Relaxed structures from a DFT study of interstitial O near the interface of monoclinic HfO2(001) on amorphous SiO2

They can include metastable forms and reference structures, such as a clean host or a free molecule. Learned potentials proposed many of the starting structures, and made any amorphous part.

A periodic cell (Hf50O179Si39, charge +2), relaxed in r2SCAN:
268
Lattice="11.4649 0 0 0.1224 11.5557 0 0 0 26.6217" pbc="T T T"
O 0.515 4.075 0.025
O 10.464 1.837 0.072
O 2.867 8.634 0.081
O 7.92 8.859 0.113
O 3.424 11.306 0.075
O 1.16 6.725 0.185
O 6.09 4.14 0.262
O 2.75 2.276 0.495
O 0.568 9.302 0.481
O 7.424 0.264 0.604
O 9.644 5.272 0.556
Hf 5.643 11.402 0.668
O 5.439 6.979 0.755
Hf 3.52 6.773 0.942
Hf 9.976 9.012 0.954
Hf 0.752 2.229 1.188
Hf 7.711 4.5 1.187
Hf 9.108 0.79 1.37
Hf 4.676 3.178 1.362
Hf 2.382 10.093 1.529
Hf 0.116 5.574 1.562
O 3.57 4.886 1.73
Hf 6.806 7.986 1.655
O 1.16 0.305 1.755
O 8.268 2.695 1.767
O 5.824 9.718 1.867
O 10.62 7.354 1.986
O 5.45 1.444 2.349
O 7.731 6.158 2.437
O 10.107 10.691 2.381
O 0.894 3.766 2.521
O 3.271 8.351 2.555
O 10.784 1.748 2.714
O 8.593 8.668 2.703
O 6.268 4.028 2.788
O 1.663 6.277 2.803
O 3.836 10.964 2.759
O 3.523 2.848 3.22
O 10.327 5.122 3.234
O 8.122 0.564 3.263
O 1.227 9.733 3.262
O 5.88 7.583 3.483
Hf 7.117 2.296 3.646
Hf 0.311 11.554 3.624
Hf 2.6 4.616 3.67
Hf 9.478 6.969 3.681
Hf 4.816 9.346 3.724
Hf 3.952 1.047 4.004
Hf 10.839 3.35 4.122
Hf 6.302 5.685 4.138
Hf 1.752 7.93 4.107
Hf 8.646 10.304 4.066
O 1.914 0.788 4.387
O 4.302 5.399 4.446
O 6.633 10.04 4.436
O 8.832 3.036 4.481
O 11.207 7.567 4.545
O 5.848 1.311 5.02
O 10.527 10.543 5.03
O 1.289 3.629 5.082
O 8.202 5.924 5.096
O 3.629 8.243 5.146
O 11.125 1.464 5.319
O 8.921 8.387 5.344
O 4.347 10.719 5.337
O 6.577 3.777 5.362
O 2.042 6.069 5.395
O 3.575 2.033 5.892
O 10.478 4.373 5.945
O 1.348 8.959 5.929
O 8.263 11.3 5.918
O 5.938 6.587 6.033
Hf 1.574 1.732 6.252
Hf 8.462 4.053 6.309
Hf 3.913 6.36 6.339
Hf 10.824 8.633 6.302
Hf 6.262 10.962 6.27
Hf 9.881 0.428 6.679
Hf 5.307 2.73 6.679
Hf 0.761 5.047 6.74
Hf 7.68 7.346 6.748
Hf 3.091 9.655 6.722
O 2.095 11.436 7.02
O 8.956 2.248 7.133
O 4.343 4.52 7.103
O 6.696 9.123 7.084
O 11.297 6.845 7.194
O 10.859 10.291 7.629
O 6.204 1.045 7.651
O 1.634 3.348 7.694
O 8.555 5.646 7.751
O 3.981 7.953 7.75
O 0.068 1.311 7.944
O 4.763 10.519 7.921
O 6.986 3.618 7.984
O 2.425 5.915 8.021
O 9.339 8.203 7.989
O 8.823 0.111 8.527
O 4.259 2.415 8.518
O 2.011 9.313 8.545
O 11.128 4.694 8.605
O 6.64 7.026 8.655
Hf 7.896 1.889 8.899
Hf 3.308 4.184 8.9
Hf 5.646 8.801 8.911
Hf 1.06 11.124 8.85
Hf 10.228 6.506 8.977
Hf 4.696 0.588 9.265
Hf 9.374 9.851 9.31
Hf 0.113 2.883 9.351
Hf 7.059 5.195 9.385
Hf 2.465 7.543 9.408
O 2.684 0.267 9.631
O 7.39 9.501 9.72
O 5.057 4.872 9.827
O 9.601 2.514 9.911
O 0.495 7.096 9.89
O 6.588 0.837 10.247
O 11.257 10.107 10.189
O 1.989 3.17 10.287
O 8.926 5.444 10.415
O 4.387 7.721 10.38
O 0.428 0.993 10.535
O 5.129 10.201 10.503
O 7.319 3.323 10.568
O 2.805 5.572 10.611
O 9.659 7.942 10.643
O 4.307 1.588 11.067
O 8.96 10.919 11.13
O 2.074 8.687 11.196
O 11.232 3.95 11.308
O 6.641 6.166 11.411
Hf 2.305 1.148 11.505
Hf 4.677 5.881 11.601
Hf 7.051 10.42 11.59
Hf 9.17 3.671 11.652
Hf 11.55 8.207 11.698
Hf 6.123 2.161 11.797
Hf 10.745 11.5 11.826
Hf 1.618 4.511 11.898
Hf 3.873 9.39 11.902
Hf 8.409 7.043 12.024
O 2.981 11.044 12.27
O 7.483 8.705 12.406
O 4.995 3.828 12.492
O 1.328 6.685 12.605
O 10.982 9.782 12.689
O 9.648 1.633 12.789
O 2.53 2.836 12.813
O 7.207 0.613 12.867
O 3.931 7.608 12.995
O 0.721 0.622 13.116
O 7.625 3.01 13.061
O 8.81 5.192 13.086
O 10.367 7.042 13.109
O 5.432 10.456 13.07
O 3.207 5.301 13.261
Si 3.981 3.053 13.543
O 4.771 1.547 13.592
Si 8.258 1.63 13.647
Si 2.645 6.792 13.605
O 10.906 4.535 13.725
O 0.695 4.742 13.918
Si 5.15 11.552 14.241
Si 9.746 5.955 14.259
O 1.57 9.784 14.257
Si 0.852 11.275 14.452
O 8.504 6.971 14.727
O 10.787 11.065 15.001
O 3.836 3.452 15.056
O 2.199 7.353 15.051
O 3.911 10.981 15.058
O 8.207 1.61 15.266
O 6.142 0.185 15.376
Si 1.557 8.771 15.542
O 1.538 0.381 15.707
O 10.262 5.463 15.749
O 8.918 9.329 15.85
O 11.465 8.686 15.975
Si 8.383 7.816 16.111
Si 10.396 9.928 16.1
Si 6.884 1.334 16.228
Si 2.908 11.074 16.313
O 5.982 2.687 16.378
Si 4.584 3.523 16.485
O 6.85 7.781 16.54
O 2.435 9.547 16.671
O 4.765 5.102 16.755
Si 10.336 5.954 17.31
O 9.234 7.146 17.331
O 3.532 2.904 17.528
O 10.494 10.6 17.544
O 3.438 0.262 17.569
O 0.352 6.521 17.605
O 7.203 0.761 17.698
O 4.614 7.652 17.695
Si 6.095 8.307 17.868
O 6.321 9.896 17.867
Si 4.307 6.073 17.976
O 2.755 5.891 18.305
Si 3.108 1.622 18.406
O 10.075 4.809 18.448
Si 7.074 11.056 18.72
O 1.54 1.622 18.765
Si 1.346 6.393 18.88
Si 10.16 10.671 19.12
O 5.214 5.579 19.216
O 6.685 7.751 19.279
O 8.541 10.655 19.299
O 1.499 7.814 19.608
O 10.737 0.451 19.685
O 4.052 1.664 19.696
Si 10.816 4.465 19.89
O 0.723 5.322 19.913
O 10.852 9.407 19.866
O 6.031 11.336 19.916
Si 0.461 1.505 19.979
O 11.18 2.92 20.093
Si 6.252 6.431 20.108
O 7.539 5.533 20.425
Si 0.83 8.981 20.48
O 1.887 10.219 20.482
Si 4.905 0.757 20.719
O 9.903 4.868 21.161
O 1.295 1.071 21.32
O 5.935 1.708 21.507
O 5.477 6.792 21.494
O 3.896 11.554 21.632
Si 8.403 5.033 21.696
Si 2.284 11.279 21.66
O 5.239 4.171 21.967
O 0.61 8.515 22.021
O 7.778 3.613 22.229
Si 6.279 2.999 22.387
Si 5.028 5.665 22.562
O 8.32 6.184 22.856
O 3.527 5.802 23.078
O 1.774 10.612 23.073
Si 0.782 9.337 23.4
O 6.035 2.478 23.913
O 5.963 5.774 23.886
O 10.805 9.807 23.948
Si 7.333 6.565 24.093
O 10.095 0.688 24.303
O 1.642 4.747 24.334
O 7.037 8.128 24.319
O 11.238 2.965 24.38
Si 3.172 5.171 24.532
O 8.278 10.358 24.463
O 3.506 1.402 24.57
O 1.339 8.37 24.573
O 10.611 5.454 24.753
Si 9.8 10.744 24.771
Si 4.768 2.421 24.883
O 4.058 3.864 24.924
Si 0.285 4.352 25.038
Si 11.066 1.597 25.171
Si 7.252 9.41 25.291
O 8.05 5.997 25.455
O 1.095 1.045 25.656
O 3.428 6.213 25.694
O 5.93 10.22 25.702
Si 9.636 6.184 25.804
Si 2.727 1.07 25.954
O 10.094 7.698 25.998
Si 1.372 8.207 26.168
O 5.179 1.819 26.359
O 9.945 10.762 26.401

A periodic cell (Hf50O179Si39, charge +2), relaxed in r2SCAN:
268
Lattice="11.4649 0 0 0.1224 11.5557 0 0 0 26.6217" pbc="T T T"
O 0.514 4.088 0.026
O 10.461 1.854 0.074
O 2.859 8.642 0.09
O 7.916 8.871 0.124
O 3.422 11.312 0.071
O 6.08 4.137 0.241
O 1.158 6.73 0.193
O 2.738 2.277 0.495
O 0.555 9.313 0.474
O 7.404 0.287 0.616
O 9.641 5.272 0.566
Hf 5.611 11.413 0.709
O 5.424 6.962 0.776
Hf 3.497 6.777 0.972
Hf 9.968 9.015 0.968
Hf 0.745 2.238 1.194
Hf 7.702 4.508 1.181
Hf 9.113 0.795 1.378
Hf 4.664 3.184 1.374
Hf 2.377 10.102 1.537
Hf 0.112 5.574 1.574
O 8.257 2.699 1.744
O 3.56 4.882 1.724
Hf 6.805 7.977 1.662
O 1.157 0.314 1.753
O 5.826 9.711 1.86
O 10.622 7.36 1.985
O 5.448 1.446 2.345
O 7.732 6.155 2.437
O 10.105 10.691 2.384
O 0.893 3.768 2.526
O 3.274 8.359 2.555
O 10.774 1.751 2.71
O 8.59 8.667 2.702
O 3.854 10.977 2.733
O 6.261 4.032 2.772
O 1.68 6.283 2.79
O 3.53 2.856 3.224
O 10.338 5.132 3.241
O 8.125 0.575 3.259
O 1.23 9.742 3.257
O 5.886 7.59 3.486
Hf 0.191 0.009 3.634
Hf 7.118 2.307 3.653
Hf 2.597 4.622 3.684
Hf 9.483 6.976 3.693
Hf 4.822 9.352 3.726
Hf 3.954 1.051 4.016
Hf 10.842 3.354 4.135
Hf 6.306 5.685 4.146
Hf 1.757 7.935 4.115
Hf 8.65 10.31 4.072
O 1.919 0.792 4.383
O 4.305 5.406 4.438
O 6.636 10.049 4.424
O 8.832 3.056 4.46
O 11.214 7.573 4.539
O 5.853 1.323 5.012
O 10.533 10.553 5.029
O 1.296 3.637 5.085
O 8.209 5.933 5.093
O 3.639 8.253 5.141
O 11.132 1.472 5.312
O 6.58 3.788 5.345
O 8.93 8.395 5.339
O 4.354 10.733 5.319
O 2.046 6.081 5.387
O 3.581 2.041 5.894
O 10.483 4.371 5.949
O 1.354 8.972 5.912
O 8.267 11.301 5.907
O 5.945 6.587 6.033
Hf 1.576 1.745 6.261
Hf 8.464 4.064 6.313
Hf 3.917 6.365 6.342
Hf 10.832 8.634 6.312
Hf 6.268 10.971 6.268
Hf 9.89 0.422 6.687
Hf 5.31 2.752 6.684
Hf 3.099 9.664 6.719
Hf 0.758 5.067 6.76
Hf 7.689 7.355 6.754
O 2.12 11.451 7.013
O 8.95 2.24 7.096
O 4.349 4.533 7.101
O 6.697 9.129 7.068
O 11.292 6.855 7.192
O 6.204 1.055 7.636
O 10.875 10.286 7.631
O 1.646 3.358 7.697
O 8.567 5.659 7.746
O 3.996 7.96 7.746
O 0.087 1.305 7.929
O 4.771 10.53 7.908
O 7.002 3.64 7.957
O 2.438 5.925 8.007
O 9.338 8.211 7.981
O 8.819 0.096 8.504
O 4.283 2.442 8.526
O 2.012 9.317 8.499
O 11.147 4.719 8.607
O 6.668 7.049 8.665
Hf 1.082 11.131 8.847
Hf 7.898 1.879 8.866
Hf 3.324 4.213 8.932
Hf 5.665 8.818 8.913
Hf 10.216 6.531 9.02
Hf 4.696 0.602 9.259
Hf 0.155 2.904 9.345
Hf 9.379 9.831 9.328
Hf 7.096 5.214 9.395
Hf 2.509 7.554 9.398
O 2.696 0.276 9.637
O 7.386 9.558 9.702
O 9.63 2.454 9.84
O 5.09 4.91 9.827
O 0.522 7.139 9.853
O 6.587 0.843 10.236
O 11.273 10.13 10.188
O 2.026 3.18 10.288
O 8.952 5.416 10.395
O 4.432 7.742 10.371
O 0.453 1.008 10.538
O 7.324 3.307 10.499
O 5.135 10.24 10.49
O 2.822 5.61 10.599
O 9.646 7.979 10.64
O 4.311 1.606 11.06
O 2.134 8.832 11.082
O 8.973 10.957 11.121
O 11.249 3.891 11.24
Hf 2.317 1.197 11.513
Hf 9.195 3.623 11.545
O 6.707 6.133 11.508
Hf 4.709 5.92 11.607
Hf 0.141 8.32 11.595
Hf 7.053 10.503 11.566
Hf 10.625 0.011 11.826
Hf 6.123 2.21 11.773
Hf 3.891 9.442 11.888
Hf 1.604 4.555 11.956
Hf 8.399 7.062 12.293
O 3.012 11.106 12.306
O 7.496 8.772 12.356
O 5.001 3.87 12.465
O 1.458 6.915 12.553
O 10.993 9.844 12.679
O 9.641 1.671 12.78
O 2.55 2.873 12.829
O 7.211 0.683 12.852
O 10.489 7.086 12.898
O 7.614 3.088 13.011
O 4.02 7.684 12.989
O 9.338 4.944 13.066
O 5.445 10.521 13.067
O 0.701 0.617 13.158
O 3.257 5.373 13.233
Si 4.003 3.115 13.541
O 4.821 1.626 13.584
Si 8.246 1.722 13.631
O 0.494 4.758 13.61
Si 10.653 5.651 13.645
Si 2.713 6.873 13.577
Si 5.044 0.074 14.226
O 1.597 9.765 14.256
O 8.21 6.978 14.37
Si 0.816 11.227 14.469
O 10.763 10.934 15.02
O 3.884 11.174 15.041
O 3.878 3.515 15.057
O 2.311 7.355 15.068
O 8.189 1.692 15.25
O 10.567 6.062 15.268
O 6.165 0.203 15.366
Si 1.674 8.77 15.558
O 1.452 0.328 15.763
O 9.049 9.013 15.812
Si 8.3 7.57 15.875
O 10.474 4.904 16.064
O 0.162 8.659 16.099
Si 10.431 9.772 16.117
Si 6.894 1.354 16.228
Si 2.909 11.13 16.316
O 5.967 2.684 16.431
O 6.809 7.748 16.446
Si 4.583 3.546 16.505
O 2.593 9.56 16.64
O 4.768 5.116 16.815
O 8.986 6.69 17.111
O 3.502 2.939 17.53
Si 10.216 5.751 17.532
O 10.38 10.502 17.538
O 3.39 0.309 17.602
O 7.243 0.737 17.676
O 4.622 7.651 17.732
O 0.129 6.517 17.837
Si 6.137 8.256 17.822
O 6.392 9.843 17.869
Si 4.26 6.087 18.014
O 2.676 5.924 18.265
Si 3.083 1.675 18.431
O 9.986 4.657 18.691
Si 7.091 11.044 18.707
O 1.52 1.716 18.823
Si 1.289 6.338 18.966
Si 10.144 10.638 19.122
O 6.746 7.656 19.216
O 5.123 5.588 19.292
O 8.535 10.672 19.365
O 10.776 0.41 19.639
O 4.032 1.7 19.721
O 1.473 7.737 19.716
O 10.846 9.38 19.873
O 6.01 11.358 19.862
Si 0.464 1.466 20.034
O 0.753 5.201 19.988
Si 10.824 4.38 20.091
Si 6.257 6.399 20.111
O 11.145 2.836 20.324
O 7.541 5.489 20.453
Si 0.807 8.951 20.52
O 1.899 10.155 20.506
Si 4.905 0.764 20.701
O 1.308 0.995 21.35
O 9.925 4.88 21.332
O 5.933 1.707 21.507
O 5.527 6.799 21.518
O 3.921 11.521 21.614
Si 2.317 11.219 21.672
Si 8.385 5.031 21.759
O 5.237 4.179 21.986
O 0.551 8.517 22.062
O 7.768 3.605 22.279
Si 6.265 2.993 22.399
Si 5.03 5.678 22.574
O 8.274 6.199 22.896
O 3.523 5.826 23.076
O 1.825 10.563 23.095
Si 0.787 9.332 23.431
O 6.013 2.472 23.921
O 5.928 5.779 23.927
O 10.836 9.843 24.004
Si 7.294 6.576 24.136
O 10.069 0.712 24.315
O 1.621 4.793 24.33
O 11.25 2.975 24.379
O 6.996 8.138 24.355
Si 3.158 5.195 24.529
O 8.283 10.348 24.464
O 3.493 1.409 24.575
O 1.335 8.341 24.582
O 10.582 5.452 24.759
Si 9.793 10.765 24.789
Si 4.747 2.435 24.889
O 4.029 3.875 24.915
Si 0.275 4.369 25.04
Si 11.06 1.611 25.173
Si 7.246 9.426 25.309
O 8.024 6.009 25.494
O 1.082 1.037 25.649
O 3.414 6.224 25.707
O 5.938 10.259 25.719
Si 9.621 6.189 25.818
Si 2.71 1.071 25.955
O 10.081 7.702 26.003
Si 1.367 8.212 26.177
O 5.164 1.839 26.367
O 9.916 10.786 26.421

A periodic cell (Hf50O179Si39, charge +2), relaxed in r2SCAN:
268
Lattice="11.4649 0 0 0.1224 11.5557 0 0 0 26.6217" pbc="T T T"
O 0.514 4.088 0.026
O 10.461 1.855 0.073
O 2.859 8.642 0.09
O 7.916 8.871 0.124
O 3.422 11.312 0.071
O 6.08 4.137 0.241
O 1.159 6.73 0.193
O 2.738 2.277 0.495
O 0.555 9.313 0.474
O 7.404 0.287 0.616
O 9.641 5.272 0.566
Hf 5.611 11.413 0.709
O 5.424 6.962 0.776
Hf 3.497 6.777 0.972
Hf 9.968 9.015 0.968
Hf 0.745 2.238 1.194
Hf 7.702 4.508 1.181
Hf 9.113 0.795 1.378
Hf 4.664 3.184 1.374
Hf 2.377 10.103 1.537
Hf 0.112 5.574 1.574
O 8.257 2.699 1.744
O 3.56 4.882 1.724
Hf 6.805 7.977 1.662
O 1.157 0.314 1.753
O 5.827 9.711 1.859
O 10.622 7.36 1.985
O 5.449 1.446 2.345
O 7.732 6.156 2.436
O 10.106 10.691 2.384
O 0.893 3.768 2.526
O 3.274 8.359 2.555
O 10.774 1.751 2.71
O 8.59 8.667 2.701
O 3.854 10.977 2.733
O 6.261 4.032 2.772
O 1.68 6.283 2.789
O 3.53 2.856 3.224
O 10.338 5.132 3.241
O 8.125 0.575 3.259
O 1.23 9.742 3.257
O 5.886 7.59 3.486
Hf 0.191 0.009 3.634
Hf 7.118 2.307 3.653
Hf 2.597 4.622 3.684
Hf 9.483 6.976 3.693
Hf 4.822 9.352 3.726
Hf 3.954 1.052 4.016
Hf 10.842 3.354 4.135
Hf 6.306 5.686 4.145
Hf 1.757 7.936 4.115
Hf 8.65 10.31 4.072
O 1.919 0.792 4.383
O 4.305 5.407 4.438
O 6.636 10.05 4.424
O 8.833 3.056 4.46
O 11.214 7.574 4.539
O 5.853 1.323 5.012
O 10.534 10.553 5.029
O 1.296 3.638 5.085
O 8.209 5.933 5.093
O 3.639 8.253 5.141
O 11.132 1.472 5.312
O 6.58 3.788 5.345
O 8.93 8.396 5.339
O 4.354 10.733 5.319
O 2.046 6.081 5.386
O 3.581 2.041 5.893
O 10.483 4.371 5.948
O 1.354 8.972 5.912
O 8.267 11.301 5.906
O 5.945 6.587 6.033
Hf 1.576 1.745 6.261
Hf 8.464 4.064 6.313
Hf 3.917 6.365 6.342
Hf 10.832 8.634 6.312
Hf 6.268 10.971 6.268
Hf 9.89 0.422 6.687
Hf 5.31 2.753 6.684
Hf 3.099 9.664 6.719
Hf 0.758 5.067 6.76
Hf 7.689 7.355 6.754
O 2.12 11.451 7.013
O 8.95 2.241 7.096
O 4.349 4.533 7.101
O 6.697 9.129 7.068
O 11.293 6.856 7.192
O 6.205 1.055 7.636
O 10.875 10.286 7.631
O 1.646 3.359 7.697
O 8.568 5.659 7.746
O 3.997 7.96 7.746
O 0.087 1.305 7.929
O 4.771 10.53 7.908
O 7.003 3.64 7.957
O 2.438 5.926 8.006
O 9.338 8.211 7.981
O 8.819 0.096 8.504
O 4.283 2.442 8.526
O 2.012 9.317 8.499
O 11.147 4.719 8.607
O 6.668 7.05 8.664
Hf 1.082 11.131 8.847
Hf 7.898 1.88 8.866
Hf 3.324 4.213 8.932
Hf 5.665 8.818 8.913
Hf 10.216 6.531 9.02
Hf 4.696 0.603 9.259
Hf 0.155 2.904 9.345
Hf 9.379 9.831 9.328
Hf 7.096 5.214 9.394
Hf 2.509 7.554 9.398
O 2.696 0.277 9.637
O 7.386 9.558 9.702
O 9.63 2.454 9.84
O 5.09 4.91 9.827
O 0.522 7.139 9.852
O 6.588 0.844 10.236
O 11.273 10.13 10.188
O 2.026 3.18 10.288
O 8.952 5.416 10.395
O 4.432 7.742 10.371
O 0.453 1.008 10.538
O 7.324 3.307 10.499
O 5.135 10.24 10.49
O 2.822 5.611 10.599
O 9.646 7.979 10.64
O 4.311 1.606 11.06
O 2.134 8.832 11.082
O 8.973 10.957 11.121
O 11.249 3.891 11.239
Hf 2.317 1.197 11.513
Hf 9.195 3.623 11.545
O 6.707 6.134 11.508
Hf 4.709 5.921 11.607
Hf 0.141 8.32 11.595
Hf 7.053 10.503 11.566
Hf 10.625 0.011 11.826
Hf 6.124 2.21 11.773
Hf 3.891 9.443 11.887
Hf 1.604 4.555 11.956
Hf 8.399 7.062 12.293
O 3.012 11.106 12.306
O 7.496 8.772 12.356
O 5.002 3.871 12.465
O 1.458 6.916 12.553
O 10.993 9.844 12.679
O 9.641 1.671 12.78
O 2.55 2.873 12.829
O 7.211 0.683 12.852
O 10.489 7.086 12.898
O 7.615 3.088 13.01
O 4.02 7.684 12.988
O 9.338 4.944 13.066
O 5.445 10.521 13.067
O 0.701 0.617 13.158
O 3.257 5.373 13.233
Si 4.003 3.115 13.541
O 4.822 1.626 13.584
Si 8.247 1.722 13.631
O 0.495 4.758 13.61
Si 10.653 5.651 13.645
Si 2.713 6.873 13.577
Si 5.044 0.074 14.226
O 1.597 9.765 14.256
O 8.209 6.978 14.37
Si 0.816 11.227 14.469
O 10.763 10.934 15.02
O 3.884 11.175 15.041
O 3.878 3.515 15.057
O 2.312 7.356 15.069
O 8.189 1.692 15.25
O 10.568 6.062 15.268
O 6.166 0.202 15.365
Si 1.675 8.771 15.559
O 1.452 0.327 15.763
O 9.05 9.012 15.812
Si 8.3 7.57 15.875
O 10.474 4.904 16.064
O 0.163 8.659 16.1
Si 10.431 9.772 16.117
Si 6.894 1.354 16.228
Si 2.909 11.13 16.316
O 5.967 2.683 16.431
O 6.809 7.749 16.446
Si 4.583 3.546 16.505
O 2.594 9.561 16.64
O 4.769 5.116 16.816
O 8.985 6.689 17.111
O 3.502 2.939 17.53
Si 10.215 5.751 17.532
O 10.379 10.501 17.538
O 3.389 0.31 17.602
O 7.243 0.737 17.676
O 4.622 7.651 17.731
O 0.128 6.517 17.837
Si 6.137 8.256 17.822
O 6.391 9.843 17.869
Si 4.26 6.087 18.014
O 2.675 5.925 18.264
Si 3.083 1.675 18.431
O 9.985 4.657 18.691
Si 7.091 11.044 18.707
O 1.52 1.718 18.823
Si 1.289 6.338 18.966
Si 10.144 10.638 19.122
O 6.746 7.656 19.216
O 5.122 5.588 19.292
O 8.535 10.672 19.365
O 10.776 0.41 19.638
O 4.032 1.701 19.721
O 1.473 7.736 19.716
O 10.846 9.38 19.873
O 6.01 11.358 19.862
Si 0.464 1.466 20.034
O 0.754 5.2 19.988
Si 10.824 4.38 20.091
Si 6.256 6.399 20.111
O 11.144 2.836 20.325
O 7.541 5.489 20.453
Si 0.806 8.951 20.52
O 1.899 10.155 20.506
Si 4.904 0.764 20.701
O 1.308 0.995 21.35
O 9.925 4.88 21.332
O 5.933 1.707 21.508
O 5.527 6.8 21.519
O 3.921 11.521 21.614
Si 2.317 11.219 21.671
Si 8.384 5.031 21.759
O 5.237 4.179 21.986
O 0.55 8.517 22.062
O 7.768 3.605 22.278
Si 6.265 2.993 22.399
Si 5.03 5.678 22.574
O 8.274 6.199 22.896
O 3.522 5.827 23.075
O 1.825 10.563 23.095
Si 0.787 9.332 23.431
O 6.013 2.472 23.921
O 5.928 5.779 23.927
O 10.836 9.843 24.004
Si 7.294 6.576 24.136
O 10.069 0.712 24.315
O 1.621 4.795 24.33
O 11.251 2.975 24.378
O 6.996 8.138 24.354
Si 3.158 5.195 24.528
O 8.283 10.348 24.464
O 3.493 1.409 24.575
O 1.335 8.341 24.582
O 10.581 5.452 24.759
Si 9.793 10.766 24.789
Si 4.747 2.435 24.889
O 4.028 3.875 24.915
Si 0.275 4.369 25.04
Si 11.06 1.611 25.173
Si 7.246 9.426 25.308
O 8.024 6.009 25.494
O 1.082 1.037 25.649
O 3.414 6.224 25.707
O 5.938 10.26 25.719
Si 9.621 6.189 25.818
Si 2.71 1.071 25.955
O 10.081 7.702 26.003
Si 1.367 8.212 26.177
O 5.164 1.839 26.367
O 9.916 10.787 26.421
